DFT results

Task: estimate the r2SCAN result for LiZr2Rh3 (P-3m1).
Answer: line resistivity at 8 nm linewidth and 300 K (square cross-section, r2SCAN with any spin-orbit coupling correction) 31.6 μΩ·cm, electron Drude lifetime τD at T = 300 K from r2SCAN, with spin–orbit correction if any 26.1 fs, phonon-limited electrical resistivity at 77 K from the Ziman formula 1.79 μΩ·cm, unscreened free-carrier plasma energy (r2SCAN meta-GGA, any SOC correction included) 4.24 eV, d ln ρe-ph/dT at T = 300 K (r2SCAN, SOC-corrected where applicable) 0.358 % per K and ratio of worst-direction to best-direction resistivity in r2SCAN, after any SOC correction 1.03

Task: estimate the r2SCAN result for Ti3TcRh2 (P-3m1) (spin-orbit: if heavy).
Answer: line resistivity at 8 nm linewidth and 300 K (square cross-section, r2SCAN with any spin-orbit coupling correction) 36.1 μΩ·cm

Task: estimate the r2SCAN result for WC-type ruthenium monoboride.
Answer: line resistivity at 8 nm linewidth and 300 K (square cross-section, r2SCAN with any spin-orbit coupling correction) 11.1 μΩ·cm, electron Drude lifetime τD at T = 300 K from r2SCAN, with spin–orbit correction if any 20.8 fs, phonon contribution to the resistivity at 77 K from Ziman's formula with the r2SCAN functional and any spin-orbit coupling (SOC) correction 0.42 μΩ·cm, unscreened free-carrier plasma energy (r2SCAN meta-GGA, any SOC correction included) 5.98 eV, d ln ρe-ph/dT at T = 300 K (r2SCAN, SOC-corrected where applicable) 0.445 % per K and ratio of the resistivity along the least conductive direction to that along the most conductive 3.69

Q: What does r2SCAN give for Sc3PS2 (Immm)?
A: The line resistivity at 8 nm linewidth and 300 K (square cross-section, r2SCAN with any spin-orbit coupling correction) is 24.6 μΩ·cm, the electron Drude lifetime τD at T = 300 K from r2SCAN, with spin–orbit correction if any is 9.8 fs, the phonon-limited electrical resistivity at 77 K from the Ziman formula is 1.93 μΩ·cm, the unscreened free-carrier plasma energy (r2SCAN meta-GGA, any SOC correction included) is 5.17 eV, the d ln ρe-ph/dT at T = 300 K (r2SCAN, SOC-corrected where applicable) is 0.388 % per K and the ratio of worst-direction to best-direction resistivity in r2SCAN, after any SOC correction is 1.51.

Q: What does r2SCAN give for ZrNb2C3 (Immm)?
A: The line resistivity at 8 nm linewidth and 300 K (square cross-section, r2SCAN with any spin-orbit coupling correction) is 31.9 μΩ·cm, the electron Drude lifetime τD at T = 300 K from r2SCAN, with spin–orbit correction if any is 5.3 fs, the phonon contribution to the resistivity at 77 K from Ziman's formula with the r2SCAN functional and any spin-orbit coupling (SOC) correction is 2.79 μΩ·cm, the unscreened free-carrier plasma energy (r2SCAN meta-GGA, any SOC correction included) is 6.11 eV, the d ln ρe-ph/dT at T = 300 K (r2SCAN, SOC-corrected where applicable) is 0.424 % per K and the ratio of worst-direction to best-direction resistivity in r2SCAN, after any SOC correction is 1.21.

Task: estimate the r2SCAN result for Y6Se2S3 (C2/m) (spin-orbit: if heavy).
Answer: line resistivity at 8 nm linewidth and 300 K (square cross-section, r2SCAN with any spin-orbit coupling correction) 62.4 μΩ·cm

Task: estimate the r2SCAN result for NdMgCu4 (F-43m).
Answer: line resistivity at 8 nm linewidth and 300 K (square cross-section, r2SCAN with any spin-orbit coupling correction) 34.5 μΩ·cm, electron Drude lifetime τD at T = 300 K from r2SCAN, with spin–orbit correction if any 12.5 fs, phonon contribution to the resistivity at 77 K from Ziman's formula with the r2SCAN functional and any spin-orbit coupling (SOC) correction 3.60 μΩ·cm, unscreened free-carrier plasma energy (r2SCAN meta-GGA, any SOC correction included) 4.43 eV, temperature coefficient of the phonon-limited resistivity at 300 K 0.353 % per K and ratio of worst-direction to best-direction resistivity in r2SCAN, after any SOC correction 1.00

Task: estimate the r2SCAN result for Sc3GeS2 (P-3m1) (spin-orbit: if heavy).
Answer: line resistivity at 8 nm linewidth and 300 K (square cross-section, r2SCAN with any spin-orbit coupling correction) 57.1 μΩ·cm

Q: What does r2SCAN give for Zr3GeO (Cmcm)?
A: The line resistivity at 8 nm linewidth and 300 K (square cross-section, r2SCAN with any spin-orbit coupling correction) is 47.8 μΩ·cm, the electron Drude lifetime τD at T = 300 K from r2SCAN, with spin–orbit correction if any is 13.0 fs, the phonon contribution to the resistivity at 77 K from Ziman's formula with the r2SCAN functional and any spin-orbit coupling (SOC) correction is 4.98 μΩ·cm, the unscreened free-carrier plasma energy (r2SCAN meta-GGA, any SOC correction included) is 3.01 eV, the d ln ρe-ph/dT at T = 300 K (r2SCAN, SOC-corrected where applicable) is 0.388 % per K and the ratio of worst-direction to best-direction resistivity in r2SCAN, after any SOC correction is 3.14.

Task: estimate the r2SCAN result for TiNbTc2 (Fm-3m).
Answer: line resistivity at 8 nm linewidth and 300 K (square cross-section, r2SCAN with any spin-orbit coupling correction) 19.8 μΩ·cm, electron Drude lifetime τD at T = 300 K from r2SCAN, with spin–orbit correction if any 11.2 fs, phonon contribution to the resistivity at 77 K from Ziman's formula with the r2SCAN functional and any spin-orbit coupling (SOC) correction 1.04 μΩ·cm, unscreened free-carrier plasma energy (r2SCAN meta-GGA, any SOC correction included) 6.59 eV, d ln ρe-ph/dT at T = 300 K (r2SCAN, SOC-corrected where applicable) 0.385 % per K and ratio of worst-direction to best-direction resistivity in r2SCAN, after any SOC correction 1.00

Q: What does r2SCAN give for ScNb2B6 (P6/mmm) (spin-orbit: if heavy)?
A: The line resistivity at 8 nm linewidth and 300 K (square cross-section, r2SCAN with any spin-orbit coupling correction) is 19.4 μΩ·cm.

Task: estimate the r2SCAN result for YRh2Si2 (I4/mmm).
Answer: line resistivity at 8 nm linewidth and 300 K (square cross-section, r2SCAN with any spin-orbit coupling correction) 22.8 μΩ·cm, electron Drude lifetime τD at T = 300 K from r2SCAN, with spin–orbit correction if any 14.0 fs, phonon contribution to the resistivity at 77 K from Ziman's formula with the r2SCAN functional and any spin-orbit coupling (SOC) correction 2.19 μΩ·cm, unscreened free-carrier plasma energy (r2SCAN meta-GGA, any SOC correction included) 4.31 eV, d ln ρe-ph/dT at T = 300 K (r2SCAN, SOC-corrected where applicable) 0.395 % per K and ratio of worst-direction to best-direction resistivity in r2SCAN, after any SOC correction 2.16

Task: estimate the r2SCAN result for Ca2Rh2Al (C2/c) (spin-orbit: if heavy).
Answer: line resistivity at 8 nm linewidth and 300 K (square cross-section, r2SCAN with any spin-orbit coupling correction) 44.6 μΩ·cm

Q: What does r2SCAN give for titanium arsenide (TiAs) (P63/mmc)?
A: The line resistivity at 8 nm linewidth and 300 K (square cross-section, r2SCAN with any spin-orbit coupling correction) is 53.5 μΩ·cm, the electron Drude lifetime τD at T = 300 K from r2SCAN, with spin–orbit correction if any is 20.0 fs, the phonon contribution to the resistivity at 77 K from Ziman's formula with the r2SCAN functional and any spin-orbit coupling (SOC) correction is 3.96 μΩ·cm, the unscreened free-carrier plasma energy (r2SCAN meta-GGA, any SOC correction included) is 2.58 eV, the d ln ρe-ph/dT at T = 300 K (r2SCAN, SOC-corrected where applicable) is 0.385 % per K and the ratio of worst-direction to best-direction resistivity in r2SCAN, after any SOC correction is 1.39.

Q: What does r2SCAN give for Sr2AgAl3 (Cm)?
A: The line resistivity at 8 nm linewidth and 300 K (square cross-section, r2SCAN with any spin-orbit coupling correction) is 47.7 μΩ·cm, the electron Drude lifetime τD at T = 300 K from r2SCAN, with spin–orbit correction if any is 8.1 fs, the phonon contribution to the resistivity at 77 K from Ziman's formula with the r2SCAN functional and any spin-orbit coupling (SOC) correction is 8.02 μΩ·cm, the unscreened free-carrier plasma energy (r2SCAN meta-GGA, any SOC correction included) is 3.52 eV, the d ln ρe-ph/dT at T = 300 K (r2SCAN, SOC-corrected where applicable) is 0.361 % per K and the ratio of worst-direction to best-direction resistivity in r2SCAN, after any SOC correction is 2.82.

Task: estimate the r2SCAN result for Y2Co3Al9 (Cmcm).
Answer: line resistivity at 8 nm linewidth and 300 K (square cross-section, r2SCAN with any spin-orbit coupling correction) 45.2 μΩ·cm, electron Drude lifetime τD at T = 300 K from r2SCAN, with spin–orbit correction if any 16.5 fs, phonon contribution to the resistivity at 77 K from Ziman's formula with the r2SCAN functional and any spin-orbit coupling (SOC) correction 3.72 μΩ·cm, unscreened free-carrier plasma energy (r2SCAN meta-GGA, any SOC correction included) 2.89 eV, d ln ρe-ph/dT at T = 300 K (r2SCAN, SOC-corrected where applicable) 0.395 % per K and ratio of worst-direction to best-direction resistivity in r2SCAN, after any SOC correction 2.79